Computed values

compound, space group, case, theory, closest B-P contact [Å], closest B-Mo contact [Å], distance from B to the nearest occupied ideal P lattice site [Å], off-centre distance of B from the nearest Mo vacancy site [Å]
molybdenum phosphide, #187, "B at a vacancy trap on the Mo sublattice, B coordinated by 3 P and 3 Mo", r2SCAN meta-GGA, 1.94, 2.40, 1.84, 2.4